β-InSe by PBE+D4+SOC (remark: doubtful: it includes the strain energy of another functional's geometry) → formation energy -0.47 eV per atom [observed: InSe (phase not stated): formation enthalpy -118 kJ/mol (powder, 298.15 K, uncertainty 13 kJ/mol, auxiliary data not documented, oxygen combustion calorimetry)]
monoclinic BiSbO4 (C2/c, #15), Pb dopant on a Bi site, 16.7% Pb by GGA-PBE → a-axis length 12.14 Å, unit cell dimension b 4.970 Å, unit-cell edge length c 5.687 Å, ⟨d⟩ from the doped site to its 4 NNs 2.305 Å, ΔV/V (per-atom volumes) 1.008 %